DFT results

formula	system	functional	remark	result
3C-SiC (space group F-43m) doped with 1.5×10²¹ cm⁻³ As occupying 3.12% of the Si sites	regularly spaced neutral dopants, constrained to the pristine r2SCAN cell, no SO coupling	TASK on r2SCAN geometries	not checked against measurements	Fermi velocity relative to that of the undoped band, corrected for supercell zone folding 0.99; band-unfolding weight on the Fermi surface 99 %; As-projected weight of the band at E_F 4.7 %; contribution of the replaced host atom to the band at the Fermi surface before doping 2.3 %
InGaZnO4 (space group R3m) with 6.25% Sb substitution on the In sublattice (7.7×10²⁰ cm⁻³)	crystal with separate Ga and Zn layers, neutral dopants in a periodic supercell, undoped r2SCAN lattice parameters, without SOC	DFT-r2SCAN	not checked against measurements	conduction band velocity normalized to the undoped band's at the level one electron per dopant would reach (corrected for the dopant array's band folding) 0.98; unfolded CB spectral weight at E_F assuming 1 e⁻ per dopant 79 %; Sb contribution to the conduction band at the energy reached by filling it with one electron per dopant 3.8 %; replaced-atom character of the undoped conduction band at the energy corresponding to a filling of one electron per dopant 1.8 %